Crystal, Space group, Method, Computed band gap [eV]
ordered Sc0.5In0.5N, Pmmn, PBE0, 3.64